compound & space group & system & theory & remark & result \\
\hline
TaSi2 & P6222 & free-standing 0.66 nm thick (0001) film, 3 atomic layers, 300 K, current along [11-20] & PBEsol on rescaled r²SCAN geometries & not checked against measurements & ballistic conductance per width (Fermi level shifted by -0.2 eV) 7.34 G₀/nm; ballistic conductance per width (Fermi level shifted by -0.1 eV) 7.45 G₀/nm; ballistic conductance per width (Fermi level shifted by +0.1 eV) 5.63 G₀/nm; ballistic conductance per width (Fermi level shifted by +0.2 eV) 5.43 G₀/nm \\
molybdenum phosphide & P$\bar{6}$m2, #187 & free-standing 3.02 nm thick (0001) film, 19 atomic layers, both faces Mo-terminated, with 5.5 H atoms/nm² adsorbed in an ordered layer on the top face, 300 K, current along [1-100] & PBEsol + non-self-consistent spin-orbit coupling on rescaled r²SCAN geometries & not checked against measurements & ballistic conductance per width (Fermi level shifted by -0.2 eV) 22.5 G₀/nm; ballistic conductance per width (Fermi level shifted by -0.1 eV) 22.5 G₀/nm; ballistic conductance per width (Fermi level shifted by +0.1 eV) 21.7 G₀/nm; ballistic conductance per width (Fermi level shifted by +0.2 eV) 20.8 G₀/nm \\
CoSi & P213 & free-standing 1.75 nm thick (100) film, 32 atomic layers, both faces Co/Si-terminated and cut 0.87 Å above the next Co/Si layer, with 5.2 O atoms/nm² adsorbed in an ordered layer on the top face, 300 K, current along the less conductive in-plane <100> axis & PBEsol on rescaled r²SCAN geometries & not checked against measurements & ballistic conductance per width 4.76 G₀/nm; ballistic conductance per cross-sectional area 0.210 ×10¹⁵ S/m²; ratio to the bulk's ballistic conductance per area 2.78; ratio to the bulk's conductivity (at the same constant relaxation time) 2.08; share of the ballistic conductance in the majority spin channel 48 % \\
TaN & Fm-3m & free-standing 3.08 nm thick (100) film, 14 atomic layers, 300 K, current along [011] & PBEsol + non-self-consistent spin-orbit coupling on rescaled r²SCAN geometries & not checked against measurements; partly reconstructed from the ideal cut & ballistic conductance per width (Fermi level shifted by -0.2 eV) 53.9 G₀/nm; ballistic conductance per width (Fermi level shifted by -0.1 eV) 55.3 G₀/nm; ballistic conductance per width (Fermi level shifted by +0.1 eV) 54.1 G₀/nm; ballistic conductance per width (Fermi level shifted by +0.2 eV) 53.3 G₀/nm \\
HfAl$_3$ & I4/mmm, #139 & free-standing 1.16 nm thick (101) film, D022 structure, 13 atomic layers, both faces Al-terminated and cut 0.90 Å above the next Al layer, 300 K, current along [1-1-1] & r²SCAN & not checked against measurements; partly reconstructed from the ideal cut & ballistic conductance per width 5.18 G₀/nm; ballistic conductance per cross-sectional area 0.345 ×10¹⁵ S/m²; ratio to the bulk's ballistic conductance per area 0.711; ratio to the bulk's conductivity (at the same constant relaxation time) 0.564 \\
copper dialuminide & I4/mcm, #140 & free-standing 1.1 nm thick (100) film, 11 atomic layers, both faces Al-terminated and cut 1.09 Å above the next Al layer, with 3.5 H atoms/nm² adsorbed in an ordered layer on the top face, 300 K, current along [010] & PBEsol on rescaled r²SCAN geometries & not checked against measurements; partly reconstructed from the ideal cut & ballistic conductance per width (Fermi level shifted by -0.2 eV) 10.1 G₀/nm; ballistic conductance per width (Fermi level shifted by -0.1 eV) 10.4 G₀/nm; ballistic conductance per width (Fermi level shifted by +0.1 eV) 9.15 G₀/nm; ballistic conductance per width (Fermi level shifted by +0.2 eV) 9.29 G₀/nm \\
WC & P-6m2 & free-standing 1.28 nm thick (0001) film, 9 atomic layers, both faces W-terminated, with 6.8 H atoms/nm² adsorbed in an ordered layer on the top face, 300 K, current along [11-20] & PBEsol + non-self-consistent spin-orbit coupling on rescaled r²SCAN geometries & not checked against measurements & ballistic conductance per width (Fermi level shifted by -0.2 eV) 6.90 G₀/nm; ballistic conductance per width (Fermi level shifted by -0.1 eV) 6.76 G₀/nm; ballistic conductance per width (Fermi level shifted by +0.1 eV) 7.00 G₀/nm; ballistic conductance per width (Fermi level shifted by +0.2 eV) 7.00 G₀/nm \\
Ta & Im-3m & free-standing 2.96 nm thick (111) film, 31 atomic layers, 300 K, current along [1-21] & PBEsol + non-self-consistent spin-orbit coupling on rescaled r²SCAN geometries & not checked against measurements; functionals differ widely on its moments & ballistic conductance per width (Fermi level shifted by -0.2 eV) 34.2 G₀/nm; ballistic conductance per width (Fermi level shifted by -0.1 eV) 30.8 G₀/nm; ballistic conductance per width (Fermi level shifted by +0.1 eV) 27.8 G₀/nm; ballistic conductance per width (Fermi level shifted by +0.2 eV) 27.1 G₀/nm \\
Al$_3$Cu$_2$ & P$\bar{3}$m1, #164 & free-standing 0.43 nm thick (10-10) film, 4 atomic layers, both faces Al-terminated, 300 K, current along [0001] & PBEsol on rescaled r²SCAN geometries & not checked against measurements & ballistic conductance per width (Fermi level shifted by -0.2 eV) 3.82 G₀/nm; ballistic conductance per width (Fermi level shifted by -0.1 eV) 4.39 G₀/nm; ballistic conductance per width (Fermi level shifted by +0.1 eV) 4.31 G₀/nm; ballistic conductance per width (Fermi level shifted by +0.2 eV) 4.13 G₀/nm \\
ruthenium monosilicide & Pm$\bar{3}$m, #221 & free-standing 1.77 nm thick (111) film, 21 atomic layers, both faces Si-terminated, 300 K, current along [10-1] & r²SCAN & not checked against measurements & ballistic conductance per width (Fermi level shifted by -0.1 eV) 11.0 G₀/nm \\
niobium disilicide & P6$_2$22, #180 & free-standing 0.43 nm thick (10-11) film, 11 atomic layers, both faces Si-terminated and cut 0.67 Å above the next Si layer, 300 K, current along [1-210] & PBEsol on rescaled r²SCAN geometries & not checked against measurements; the relaxation wasn't fully converged; functionals differ widely on its moments & ballistic conductance per width (Fermi level shifted by -0.2 eV) 2.16 G₀/nm; ballistic conductance per width (Fermi level shifted by -0.1 eV) 1.99 G₀/nm; ballistic conductance per width (Fermi level shifted by +0.1 eV) 1.89 G₀/nm; ballistic conductance per width (Fermi level shifted by +0.2 eV) 1.99 G₀/nm \\
NiSi & Pnma & free-standing 1.17 nm thick (010) film, 7 atomic layers, with 3.5 Cl atoms/nm² adsorbed in an ordered layer on the top face, 300 K, current along [100] & r²SCAN & not checked against measurements & ballistic conductance per width (Fermi level shifted by -0.2 eV) 7.22 G₀/nm; ballistic conductance per width (Fermi level shifted by -0.1 eV) 7.65 G₀/nm; ballistic conductance per width (Fermi level shifted by +0.1 eV) 8.80 G₀/nm; ballistic conductance per width (Fermi level shifted by +0.2 eV) 8.50 G₀/nm \\
IrAl$_3$ & P6$_3$/mmc, #194 & free-standing 0.39 nm thick (0001) film, 3 atomic layers, both faces Al-terminated and cut 1.32 Å above the next Al/Ir layer, 300 K, current along [1-100] & r²SCAN & not checked against measurements; magnetic here, unlike the bulk, perhaps spuriously; another spin state competes & ballistic conductance per width 3.26 G₀/nm; ballistic conductance per cross-sectional area 0.653 ×10¹⁵ S/m²; ratio to the bulk's ballistic conductance per area 2.79; ratio to the bulk's conductivity (at the same constant relaxation time) 2.35; share of the ballistic conductance in the majority spin channel 69 % \\
ditantalum silicide & I4/mcm, #140 & free-standing 0.41 nm thick (100) film, 4 atomic layers, both faces Si-terminated, 300 K, current along [010] & r²SCAN & not checked against measurements & ballistic conductance per width (Fermi level shifted by -0.2 eV) 2.68 G₀/nm; ballistic conductance per width (Fermi level shifted by -0.1 eV) 2.37 G₀/nm; ballistic conductance per width (Fermi level shifted by +0.1 eV) 2.49 G₀/nm; ballistic conductance per width (Fermi level shifted by +0.2 eV) 2.63 G₀/nm \\
OsSi & Pm-3m & free-standing 1.25 nm thick (110) film, 6 atomic layers, 300 K, current along [1-10] & PBEsol + non-self-consistent spin-orbit coupling on rescaled r²SCAN geometries & not checked against measurements & ballistic conductance per width 6.73 G₀/nm; ballistic conductance per cross-sectional area 0.418 ×10¹⁵ S/m²; ratio to the bulk's ballistic conductance per area 1.22; ratio to the bulk's conductivity (at the same constant relaxation time) 0.608 \\
Os & P63/mmc & free-standing 0.65 nm thick (0001) film, 3 atomic layers, with 7.7 Cl atoms/nm² adsorbed in an ordered layer on the top face, 300 K, current along [1-100] & PBEsol on rescaled r²SCAN geometries & not checked against measurements; the adsorbed atoms are so close that they probably repel and overlap & ballistic conductance per width 10.4 G₀/nm; ballistic conductance per cross-sectional area 1.25 ×10¹⁵ S/m²; ratio to the bulk's ballistic conductance per area 1.10; ratio to the bulk's conductivity (at the same constant relaxation time) 0.908; ratio to the clean film's ballistic conductance (along the same crystal direction) 0.848 \\
tantalum arsenide & I4$_1$md, #109 & free-standing 0.59 nm thick (001) film, 4 atomic layers, unlike faces with the top one Ta-terminated, with 8.4 F atoms/nm² adsorbed in an ordered layer on the top face, 300 K, current along the more conductive in-plane <100> axis & PBEsol on rescaled r²SCAN geometries & not checked against measurements & ballistic conductance per width (Fermi level shifted by -0.2 eV) 3.78 G₀/nm; ballistic conductance per width (Fermi level shifted by -0.1 eV) 4.16 G₀/nm; ballistic conductance per width (Fermi level shifted by +0.1 eV) 4.81 G₀/nm; ballistic conductance per width (Fermi level shifted by +0.2 eV) 4.39 G₀/nm \\
Mo3Al & Pm-3n & free-standing 1.42 nm thick (100) film, 11 atomic layers, both faces Al/Mo-terminated, 300 K, current along the less conductive in-plane <100> axis & PBEsol on rescaled r²SCAN geometries & not checked against measurements & ballistic conductance per width 9.51 G₀/nm; ballistic conductance per cross-sectional area 0.521 ×10¹⁵ S/m²; ratio to the bulk's ballistic conductance per area 0.936; ratio to the bulk's conductivity (at the same constant relaxation time) 0.697 \\
AlPt & P2$_1$3, #198 & free-standing 3.1 nm thick (110) film, 54 atomic layers, both faces Al-terminated and cut 0.65 Å above the next Al/Pt layer, 300 K, current along [1-10] & r²SCAN & not checked against measurements & ballistic conductance per width (Fermi level shifted by -0.2 eV) 12.1 G₀/nm; ballistic conductance per width (Fermi level shifted by -0.1 eV) 11.2 G₀/nm; ballistic conductance per width (Fermi level shifted by +0.1 eV) 10.6 G₀/nm; ballistic conductance per width (Fermi level shifted by +0.2 eV) 9.68 G₀/nm \\
gold & Fm$\bar{3}$m, #225 & free-standing 1.19 nm thick (111) film, 5 atomic layers, with 6.8 F atoms/nm² adsorbed in an ordered layer on the top face, 300 K, current along [1-21] & PBEsol + non-self-consistent spin-orbit coupling on rescaled r²SCAN geometries & not checked against measurements & ballistic conductance per width 11.2 G₀/nm; ballistic conductance per cross-sectional area 0.733 ×10¹⁵ S/m²; ratio to the bulk's ballistic conductance per area 0.830; ratio to the bulk's conductivity (at the same constant relaxation time) 0.676; ratio to the clean film's ballistic conductance (along the same crystal direction) 0.839 \\
cobalt & P6$_3$/mmc, #194 & free-standing 0.79 nm thick (0001) film, 4 atomic layers, with 9.6 H atoms/nm² adsorbed in an ordered layer on the top face, 300 K, current along [1-100] & r²SCAN on rescaled PBEsol geometries & not checked against measurements & ballistic conductance per width (Fermi level shifted by -0.2 eV) 9.68 G₀/nm; ballistic conductance per width (Fermi level shifted by -0.1 eV) 9.31 G₀/nm; ballistic conductance per width (Fermi level shifted by +0.1 eV) 10.0 G₀/nm; ballistic conductance per width (Fermi level shifted by +0.2 eV) 11.3 G₀/nm \\
Ta2N & P-3m1 & free-standing 2.45 nm thick (0001) film, 15 atomic layers, both faces Ta-terminated and cut 1.26 Å above the next N layer, 300 K, current along [11-20] & RPBE on rescaled r²SCAN geometries & not checked against measurements & ballistic conductance per width 17.1 G₀/nm; ballistic conductance per cross-sectional area 0.537 ×10¹⁵ S/m²; ratio to the bulk's ballistic conductance per area 0.791; ratio to the bulk's conductivity (at the same constant relaxation time) 0.636 \\
nickel monoaluminide & Pm$\bar{3}$m, #221 & free-standing 5.06 nm thick (110) film, 25 atomic layers, 300 K, current along [001] & r²SCAN & not checked against measurements & ballistic conductance per width (Fermi level shifted by -0.2 eV) 61.4 G₀/nm; ballistic conductance per width (Fermi level shifted by -0.1 eV) 60.2 G₀/nm; ballistic conductance per width (Fermi level shifted by +0.1 eV) 58.4 G₀/nm; ballistic conductance per width (Fermi level shifted by +0.2 eV) 55.9 G₀/nm \\
niobium arsenide & I4$_1$md, #109 & free-standing 1.13 nm thick (112) film, 10 atomic layers, unlike faces with the top one Nb-terminated, with 3.2 O atoms/nm² adsorbed in an ordered layer on the top face, 300 K, current along [1-10] & r²SCAN & not checked against measurements; magnetic here, unlike the bulk, perhaps spuriously; functionals differ widely on its moments; very sensitive to the Fermi level & ballistic conductance per width 0.383 G₀/nm; ballistic conductance per cross-sectional area 0.0262 ×10¹⁵ S/m²; ratio to the bulk's ballistic conductance per area 0.466; ratio to the bulk's conductivity (at the same constant relaxation time) 0.134; share of the ballistic conductance in the majority spin channel 75 %; ratio to the clean film's ballistic conductance (along the same crystal direction) 0.538 \\
Al$_3$Os$_2$ & I4/mmm, #139 & free-standing 0.88 nm thick (110) film, 4 atomic layers, 300 K, current along [1-1-1] & PBEsol on rescaled r²SCAN geometries & not checked against measurements & ballistic conductance per width (Fermi level shifted by -0.2 eV) 6.19 G₀/nm; ballistic conductance per width (Fermi level shifted by -0.1 eV) 6.63 G₀/nm; ballistic conductance per width (Fermi level shifted by +0.1 eV) 5.17 G₀/nm; ballistic conductance per width (Fermi level shifted by +0.2 eV) 4.19 G₀/nm \\
AlOs & Pm$\bar{3}$m, #221 & free-standing 4.03 nm thick (110) film, 19 atomic layers, 300 K, current along [001] & r²SCAN & not checked against measurements & ballistic conductance per width (Fermi level shifted by -0.2 eV) 63.9 G₀/nm; ballistic conductance per width (Fermi level shifted by -0.1 eV) 61.2 G₀/nm; ballistic conductance per width (Fermi level shifted by +0.1 eV) 58.2 G₀/nm; ballistic conductance per width (Fermi level shifted by +0.2 eV) 54.9 G₀/nm \\
tantalum carbide & Fm$\bar{3}$m, #225 & free-standing 0.67 nm thick (100) film, 3 atomic layers, 300 K, current along [001] & PBEsol on rescaled r²SCAN geometries & not checked against measurements & ballistic conductance per width (Fermi level shifted by -0.2 eV) 7.37 G₀/nm; ballistic conductance per width (Fermi level shifted by -0.1 eV) 7.57 G₀/nm; ballistic conductance per width (Fermi level shifted by +0.1 eV) 7.95 G₀/nm; ballistic conductance per width (Fermi level shifted by +0.2 eV) 8.11 G₀/nm \\
zirconium trialuminide & I4/mmm, #139 & free-standing 5.38 nm thick (001) film, D023 structure, 37 atomic layers, both faces Al-terminated and cut 2.14 Å above the next Al/Zr layer, 300 K, current along [010] & r²SCAN & not checked against measurements & ballistic conductance per width (Fermi level shifted by -0.2 eV) 28.0 G₀/nm; ballistic conductance per width (Fermi level shifted by -0.1 eV) 29.1 G₀/nm; ballistic conductance per width (Fermi level shifted by +0.1 eV) 31.0 G₀/nm; ballistic conductance per width (Fermi level shifted by +0.2 eV) 31.1 G₀/nm \\
platinum & Fm$\bar{3}$m, #225 & free-standing 0.68 nm thick (111) film, 3 atomic layers, with 7.5 H atoms/nm² adsorbed in an ordered layer on the top face, 300 K, current along [10-1] & PBEsol + non-self-consistent spin-orbit coupling & not checked against measurements & ballistic conductance per width 11.3 G₀/nm; ballistic conductance per cross-sectional area 1.29 ×10¹⁵ S/m²; ratio to the bulk's ballistic conductance per area 0.731; ratio to the bulk's conductivity (at the same constant relaxation time) 0.575; ratio to the clean film's ballistic conductance (along the same crystal direction) 0.805 \\
Ni & Fm-3m & free-standing 1.2 nm thick (111) film, 6 atomic layers, 300 K, current along [10-1] & RPBE on rescaled PBEsol geometries & not checked against measurements & ballistic conductance per width 24.6 G₀/nm; ballistic conductance per cross-sectional area 1.55 ×10¹⁵ S/m²; ratio to the bulk's ballistic conductance per area 0.890; ratio to the bulk's conductivity (at the same constant relaxation time) 0.876; share of the ballistic conductance in the majority spin channel 33 % \\
trimolybdenum silicide & Pm$\bar{3}$n, #223 & free-standing 1.12 nm thick (110) film, 13 atomic layers, both faces Si-terminated, 300 K, current along [001] & PBEsol + non-self-consistent spin-orbit coupling on rescaled r²SCAN geometries & not checked against measurements & ballistic conductance per width 7.55 G₀/nm; ballistic conductance per cross-sectional area 0.523 ×10¹⁵ S/m²; ratio to the bulk's ballistic conductance per area 0.650; ratio to the bulk's conductivity (at the same constant relaxation time) 0.411 \\
titanium aluminide & P4/mmm, #123 & free-standing 1.27 nm thick (110) film, indices of the four-atom cell, 9 atomic layers, both faces Al-terminated, 300 K, current along [1-10] & r²SCAN & not checked against measurements; a lower magnetic state may have been missed & ballistic conductance per width (Fermi level shifted by -0.2 eV) 11.8 G₀/nm; ballistic conductance per width (Fermi level shifted by -0.1 eV) 10.9 G₀/nm; ballistic conductance per width (Fermi level shifted by +0.1 eV) 11.1 G₀/nm; ballistic conductance per width (Fermi level shifted by +0.2 eV) 11.3 G₀/nm \\